Calculated properties

PW6B95-D3(BJ)//ωB97X-D3(BJ) gives the gas-phase abstraction Ti(CH3CH(CH3)O)4 + OH → Ti(CH3CH(CH3)O)3(CH3C(CH3)O) + H2O (remark: the same calculation in ωB97M-V missed its lab check on transition metals' reaction enthalpies) an enthalpy of reaction at 298 K of -120.0 kJ mol⁻¹.
PW6B95-D3(BJ)//ωB97X-D3(BJ) gives the gas-phase ligand exchange Ta(C2H5)F4 + Zn(C2H5)2 → Ta(C2H5)2F3 + Zn(C2H5)F (remark: not checked against measurements) an enthalpy of reaction at 298 K of 57.4 kJ mol⁻¹.
CCSD(T)//ωB97X-D3(BJ) gives the gas-phase conversion of CuCl to Cu(CH3CH2O) via protonolysis by CH3CH2OH with release of HCl (remark: the same calculation in ωB97M-V missed its lab check on transition metals' reaction enthalpies) an enthalpy of reaction at 298 K of 118.0 kJ mol⁻¹.
r2SCAN-D4//ωB97X-D3(BJ) gives the gas-phase reaction Mo(CO)5 + SiH(OSiH3)3 → MoH(Si(OSiH3)3)(CO)5 (second reactant: a molecular model of a hydride; surface modeled: silica) (remark: not checked against measurements; the bond is only partly broken in the product) an enthalpy of reaction at 298 K of -70.1 kJ mol⁻¹.
ωB97M-V//ωB97X-D3(BJ) gives the gas-phase conversion of SiHCl(OCH3)2 to SiH(OCH3)3 via protonolysis by CH3OH with release of HCl an enthalpy of reaction at 298 K of -9.3 kJ mol⁻¹, a reaction Gibbs free energy (T = 100 °C, p = 1 bar) of -2.7 kJ mol⁻¹, a reaction Gibbs free energy (T = 200 °C, p = 1 bar) of -0.3 kJ mol⁻¹, a reaction Gibbs free energy (T = 300 °C, p = 1 bar) of 2.1 kJ mol⁻¹ and a reaction Gibbs free energy (T = 400 °C, p = 1 bar) of 4.4 kJ mol⁻¹.
CCSD(T)//ωB97X-D3(BJ) gives the vapor-phase conversion of TiHCl3 and BH3 into TiH2Cl2 and BH2Cl by exchange of ligands (remark: not checked against measurements) an enthalpy of reaction at 298 K of 104.8 kJ mol⁻¹.
r2SCAN-D4//ωB97X-D3(BJ) predicts that AlH(CH3)2 + SiHCl → AlH(SiHClCH3)(CH3) (insertion, gas phase) (remark: an atom bridges the metal and another atom in the product) has an enthalpy of reaction at 298 K of -209.0 kJ mol⁻¹.
PBE0-D3(BJ)//ωB97X-D3(BJ) gives the gas-phase silylation MoOF4 + SiH2Cl2 → MoO(SiHCl2)F3 + HF (remark: not checked against measurements) an enthalpy of reaction at 298 K of 84.3 kJ mol⁻¹.
ωB97M-V//ωB97X-D3(BJ) gives the gas-phase protolysis MoOCl3I + HI → MoOCl2I2 + HCl (remark: this method missed its lab check on transition metals' reaction enthalpies) an enthalpy of reaction at 298 K of 1.5 kJ mol⁻¹, a reaction Gibbs free energy (T = 100 °C, p = 1 bar) of 0.5 kJ mol⁻¹, a reaction Gibbs free energy (T = 200 °C, p = 1 bar) of 0.7 kJ mol⁻¹, a reaction Gibbs free energy (T = 300 °C, p = 1 bar) of 0.9 kJ mol⁻¹ and a reaction Gibbs free energy (T = 400 °C, p = 1 bar) of 1.2 kJ mol⁻¹.
PW6B95-D3(BJ)//ωB97X-D3(BJ) predicts that the vapor-phase conversion of TiH2Br2 and SiH4 into TiH3Br and SiH3Br by exchange of ligands (remark: not checked against measurements) has an enthalpy of reaction at 298 K of 126.7 kJ mol⁻¹.
PW6B95-D3(BJ)//ωB97X-D3(BJ) predicts that Co(tmeda)Cl2 + CH3 → Co(CH3N(CH2)CH2CH2N(CH3)CH3)Cl2 + CH4 (gas-phase abstraction) (tmeda: tetramethylethylenediamine) (remark: the same calculation in ωB97M-V missed its lab check on transition metals' reaction enthalpies; spin-contaminated) has an enthalpy of reaction at 298 K of -90.3 kJ mol⁻¹.
r2SCAN-D4//ωB97X-D3(BJ) gives the addition MoO2Br2(g) + HBr(g) → MoO(OH)Br3(g) (remark: not checked against measurements) an enthalpy of reaction at 298 K of -2.4 kJ mol⁻¹.
r2SCAN-D4//ωB97X-D3(BJ) gives the gas-phase oxidative addition Ru(CH2CHCHCH2)(CO)2 + SiH2Cl2 → Ru(CH2CHCHCH2)(SiH2Cl)Cl(CO)2 (remark: the same calculation in ωB97M-V missed its lab check on transition metals' reaction enthalpies) an enthalpy of reaction at 298 K of -54.6 kJ mol⁻¹.
ωB97M-V//ωB97X-D3(BJ) gives the oxidative addition of HI to Ir(hfac)(CO) in the gas phase, giving IrH(hfac)I(CO) (hfac: hexafluoroacetylacetonate) (remark: this method missed its lab check on transition metals' reaction enthalpies) an enthalpy of reaction at 298 K of -232.0 kJ mol⁻¹, a reaction Gibbs free energy (T = 100 °C, p = 1 bar) of -176.0 kJ mol⁻¹, a reaction Gibbs free energy (T = 200 °C, p = 1 bar) of -160.3 kJ mol⁻¹, a reaction Gibbs free energy (T = 300 °C, p = 1 bar) of -144.7 kJ mol⁻¹ and a reaction Gibbs free energy (T = 400 °C, p = 1 bar) of -129.2 kJ mol⁻¹.
r2SCAN-D4//ωB97X-D3(BJ) gives the gas-phase conversion of SiCl2(OH)2 to SiCl(OH)3 via protonolysis by H2O with release of HCl an enthalpy of reaction at 298 K of -19.6 kJ mol⁻¹.
PW6B95-D3(BJ)//ωB97X-D3(BJ) predicts that the gas-phase reaction of Rh(Me-amd)(CO) with CH3CH2I by oxidative addition to form Rh(Me-amd)(C2H5)I(CO) (Me-amd: N,N'-dimethylacetamidinate) (remark: the same calculation in ωB97M-V missed its lab check on transition metals' reaction enthalpies) has an enthalpy of reaction at 298 K of -170.8 kJ mol⁻¹.